Calculated properties

According to r2SCAN, Si on Ge's site next to Si on Ge's site in α-quartz GeO2 (space group P3121) (charge 0, C1 symmetry, local vibrational mode: the 8th highest of 16, in a phonon gap) (remark: its lab check passed, but had no case like this) has a harmonic vibrational frequency of 669 cm^-1, a harmonic frequency with ³⁰Si replacing ²⁸Si at both Si sites of the defect of 661 cm^-1 and a harmonic vibrational frequency with ¹⁸O substituted for ¹⁶O at an O site 1.63 Å from the defect Si atom of 660 cm^-1.

According to r2SCAN+rVV10, the band of the torsion of BH2 bonded to Si (one mode per cell) at the reacting site after the step BH3(g) → BH2* + H* (at the two atoms of one dimer (bare Si and bare Si)) on clean Si0.5Ge0.5(001)-2×1 (2.5 nm² cell) (remark: the product may have lower forms) has a harmonic frequency of 482 cm^-1 and a ν̃_harm with H replaced by ²H of 368 cm^-1.

According to r2SCAN, interstitial H next to interstitial H in CuAu-I ordered InGaAs2 (space group P-4m2) (In and Ga in alternate (001) planes (the real alloy is mostly random), charge 0, Cs symmetry, local vibrational mode: the 3rd highest of 4, mainly a rattling of the whole H2 molecule) has a harmonic vibrational frequency of 615 cm^-1, a harmonic vibrational frequency (64-site supercell, single k-point) of 645 cm^-1 and a harmonic wavenumber with deuterium substituted for both of the defect's hydrogen atoms of 438 cm^-1.

According to r2SCAN+rVV10, the band of the Mo-Cl stretch of Cl bonded to Mo (one mode per cell) at the reacting site after the step MoO2Cl2 → MoO2Cl* + Cl* on bare iridium (111) substrate (1.0 nm² surface cell) (remark: such values missed their lab check in r2SCAN+rVV10; the product may have lower forms) has a harmonic frequency of 422 cm^-1.

At the PBEsol at r2SCAN's lattice level, a Ga–C defect pair (Ga_As–C_As) in gallium arsenide (charge -1, Cs symmetry, local vibrational mode: the 3rd highest of 3) (remark: the structure may be metastable in r2SCAN; may depend on the cell's size and k-points) shows a harmonic vibrational frequency of 547 cm^-1.

At the PBEsol level, the band of the rock of CH3 bonded to Pt (the lower in wavenumber of 2 such; one mode per cell) at the reacting site after the step Pt(MeCp)Me3 → Pt(MeCp)Me2* + Me* on bare molybdenum (110) substrate (1.1 nm² surface cell) (remark: such values missed their lab check in r2SCAN+rVV10; other bonds also changed, which the equation doesn't show; the product may have lower forms) shows a harmonic frequency of 673 cm^-1.

According to rev-vdW-DF2, the band of the rock of CH3 bonded to N (mixed with the antisymmetric N-C stretch of CH3 bonded to N; the 3rd highest in wavenumber of 3 such; 2 modes per cell) at the reacting site after the step SiMe3* → SiMe2* + Me* (earlier: SiMe3(NMe2) dissociates at its bond to NMe2) on bare ruthenium (0001) substrate (1.0 nm² surface cell) (remark: such values missed their lab check in r2SCAN+rVV10; the product may have lower forms) has an ω_harm (intensity-weighted mean) of 1023 cm^-1.

At the PBEsol level, the band of the Ge-O stretch of O bonded to Ge and Hf (mixed with the Hf-O stretch of O bonded to Ge and Hf; one mode per cell) at the reacting site after the step Ge-O-H* + HfCl4 → Ge-O-HfCl3* + HCl (earlier: GeCl4 binds at O-H and loses Cl as HCl, then H2O replaces the grafted group's Cl with OH, releasing HCl (three times)) on α-cristobalite SiO2(101) surface with 4.9 single silanol groups per nm² (1.6 nm² surface cell) (remark: such values missed their lab check in r2SCAN+rVV10; the product may have lower forms) shows a harmonic frequency of 832 cm^-1.

According to r2SCAN+rVV10, the band of the O-H stretch of hydrogen-bonded OH bonded to Hf and two La (one mode per cell) at the reacting site after the step O-H* + HfCl4 → O-HfCl3* + HCl on hydroxylated (0001) surface of hexagonal La2O3 with 10.0 OH groups per square nanometer (1.2 nm² surface cell) (remark: such values missed their lab check in r2SCAN+rVV10; one of several forms of this termination; the product may have lower forms) has a harmonic frequency of 3608 cm^-1 and a ν̃_harm with H replaced by ²H of 2627 cm^-1.

According to rev-vdW-DF2, the band of the bend of OH bonded to two Al (the highest in wavenumber of 3 such; one mode per cell) at the reacting site before the step O-SiMe3* + Al2Me6 → O-Al2Me5* + SiMe4 (earlier: SiMe3(NMe2) binds at O-H and loses NMe2 as HNMe2) on hydroxylated α-Al2O3(0001) surface with 15.3 bridging OH groups per nm² (1.4 nm² surface cell) (remark: such values missed their lab check in r2SCAN+rVV10) has a harmonic frequency of 946 cm^-1.

According to r2SCAN, a H–Si defect pair (H_i–Si_In) in indium phosphide (charge 0, C3v symmetry, local vibrational mode: the highest of 7, mainly a stretch of Si-H) has a harmonic vibrational frequency of 1915 cm^-1, a harmonic vibrational frequency (64-site supercell, single k-point) of 1908 cm^-1, a harmonic LVM frequency ω after D-for-H substitution at the defect of 1373 cm^-1 and a harmonic vibrational frequency with silicon-30 substituted for the defect's silicon-28 atom of 1913 cm^-1.

At the PBEsol level, the band of the antisymmetric deformation of CH3 bonded to O (6 modes per cell) at the reacting site after the step Si-H* + Hf(OMe)4 → Si-Hf(OMe)3* + MeOH on 2×1-reconstructed (100) face of silicon with one hydrogen atom chemisorbed on every dimer atom (1.2 nm² surface cell) (remark: the product may have lower forms) shows an ω_harm (intensity-weighted mean) of 1416 cm^-1.

At the r2SCAN+rVV10 level, a gain peak (mostly the N-H stretch of NH bonded to N and two Rh) in the infrared difference spectrum (after less before, reacting groups only, field normal to the surface, 20 cm-1 line width) of the step N2H4 → NHNH2* + H* (N2H4 dissociates at a bond to H) on bare rhodium (111) substrate (1.0 nm² surface cell) (remark: such values missed their lab check in r2SCAN+rVV10; the product may have lower forms) shows a harmonic frequency of 3406 cm^-1.

According to r2SCAN, P on Te's site next to interstitial H in ZnTe (space group F-43m) (charge 0, C3v symmetry, local vibrational mode: the 4th highest of 7 found about its light atoms) (remark: the defect has a further local mode, which wasn't calculated) has a harmonic vibrational frequency of 244 cm^-1.

According to r2SCAN, a Na–N defect pair (Na_Zn–N_O) in zinc oxide (charge +4, C1 symmetry, local vibrational mode: the 2nd highest of 5 found about its light atoms, mainly a stretch of O-N) (remark: its lab check passed, but had no case like this; further local modes may be missing) has a harmonic vibrational frequency of 1250 cm^-1, a localised-mode wavenumber in the harmonic approximation for ¹⁵N rather than ¹⁴N on the defect's N site of 1224 cm^-1 and a harmonic vibrational frequency with ¹⁸O substituted for ¹⁶O at an O site 1.27 Å from the defect N atom of 1226 cm^-1.

At the r2SCAN level, O on As's site next to O on As's site in zinc-blende AlAs (space group F-43m) (charge +2, C2v symmetry, local vibrational mode: the 6th highest of 10 found about its light atoms, in a phonon gap) (remark: its lab check passed, but had no case like this; further local modes may be missing) shows a harmonic vibrational frequency of 310 cm^-1 and a harmonic frequency with ¹⁸O replacing ¹⁶O at both O sites of the defect of 303 cm^-1.

At the rev-vdW-DF2 level, the band of the C-H stretch of CH2 bonded to C and N (mixed with the C-H stretch of CH3 bonded to N; the lower in wavenumber of 2 such; 4 modes per cell) at the reacting site after the step N-H* + Hf(NEtMe)4 → N-Hf(NEtMe)3* + HNEtMe on β-Si3N4(0001) with 6.0 NH2/nm² and 6.0 NH/nm² (1.5 nm² surface cell) (remark: such values missed their lab check in r2SCAN+rVV10; the product may have lower forms) shows an ω_harm (intensity-weighted mean) of 2800 cm^-1.

According to HSE06 at r2SCAN's lattice, a N–C defect pair (N_O–C_O) in hafnia (space group No. 29) (charge +3, at a 3-fold site of O, C1 symmetry, local vibrational mode: the highest of 2, shared by the defect's C and N) (remark: its lab check passed, but had no case like this; the structure may be metastable in r2SCAN) has a harmonic vibrational frequency of 1583 cm^-1.

According to rev-vdW-DF2, the band of the C-H stretch of CH3 bonded to N (the 2nd highest in wavenumber of 3 such; 2 modes per cell) at the reacting site after the step Hf(NMe2)4 → Hf(NMe2)3* + NMe2* on clean Ge(100)-p(2×2) with buckled dimers (1.3 nm² surface cell) (remark: the product may have lower forms) has an ω_harm (intensity-weighted mean) of 2810 cm^-1.

At the rev-vdW-DF2 level, the band of the symmetric W-O stretch of O bonded to Mo and two W (mixed with the Mo-O stretch of O bonded to Mo and two W; one mode per cell) at the reacting site after the step MoO2Cl2 → MoO2Cl* + Cl* on bare W(110) (1.1 nm² cell) (remark: such values missed their lab check in r2SCAN+rVV10; the product may have lower forms) shows a harmonic frequency of 427 cm^-1.

According to r2SCAN+rVV10, the band of the bend of OH bonded to Ga and In (the higher in wavenumber of 2 such; one mode per cell) at the reacting site before the step O-AlCl2* + H2O → O-AlCl(OH)* + HCl (earlier: AlCl3 monomer binds at O-H and loses Cl as HCl) on amorphous InGaZnO4 surface with 6.9 OH groups per nm² (1.2 nm² surface cell) (remark: such values missed their lab check in r2SCAN+rVV10; one small patch, and a learned potential made the glass) has a harmonic frequency of 1089 cm^-1 and a ν̃_harm with H replaced by ²H of 802 cm^-1.

According to rev-vdW-DF2, the band of the wag of NH2 bonded to Ga and Hf (one mode per cell) at the reacting site after the step N-H* + HfCl4 → N-HfCl3* + HCl on GaN(10-10), with one NH2 on each top Ga and one H on each top N (1.0 nm² cell) (remark: the product may have lower forms) has a harmonic frequency of 894 cm^-1.

According to RPBE at r2SCAN's lattice, a C–S defect pair (C_i–S_C) in diamond (carbon) (charge +2, C1 symmetry, local vibrational mode: the 3rd highest of 3 found about its light atoms, mostly of atoms other than the defect's C) has a harmonic vibrational frequency of 1482 cm^-1.

According to r2SCAN, a P–As defect pair (P_Te–As_Te) in cadmium telluride (charge +2, C1 symmetry, local vibrational mode: the 5th highest of 5 found about its light atoms, mostly of atoms other than the defect's P) (remark: the defect has a further local mode, which wasn't calculated; may lie within the host's longitudinal optical band) has a harmonic vibrational frequency of 168 cm^-1.

At the r2SCAN level, vanadium on the Si site neighboring C on the Si site in 4H-silicon carbide (4H polytype, charge -1, C1 symmetry, local vibrational mode: the 4th highest of 5 found about its light atoms, mostly of atoms other than the defect's C, in a phonon gap) (remark: its lab check passed, but had no case like this; the defect has a further local mode, which wasn't calculated) shows a harmonic vibrational frequency of 670 cm^-1.

At the HSE06 at r2SCAN's lattice level, a Ge–Al defect pair (Ge_Y–Al_Y) in cubic yttria (space group No. 206) (charge -1, C1 symmetry, local vibrational mode: the highest of 3 found about its light atoms, mainly a stretch of O-Al) (remark: its lab check passed, but had no case like this) shows a harmonic vibrational frequency of 675 cm^-1.

At the r2SCAN level, a H–Li defect pair (H_i–Li_Be) in wurtzite beryllium oxide (space group No. 186) (charge 0, Cs symmetry, local vibrational mode: the only one, mainly a stretch of O-H) (remark: rough, as the stretch pulls hard on its neighbours) shows a harmonic vibrational frequency of 3753 cm^-1, a harmonic LVM frequency ω after D-for-H substitution at the defect of 2726 cm^-1 and a harmonic vibrational frequency with ¹⁸O substituted for ¹⁶O at an O site 0.96 Å from the defect H atom of 3742 cm^-1.

At the r2SCAN level, a Si–Nb defect pair (Si_Zr–Nb_Zr) in baddeleyite (zirconium dioxide) (charge +1, C1 symmetry, local vibrational mode: the highest of 2, mainly a stretch of O-Si) (remark: its lab check passed, but had no case like this) shows a harmonic vibrational frequency of 941 cm^-1, a harmonic vibrational frequency with silicon-30 substituted for the defect's silicon-28 atom of 935 cm^-1 and a harmonic vibrational frequency with ¹⁸O substituted for ¹⁶O at an O site 1.64 Å from the defect Si atom of 904 cm^-1.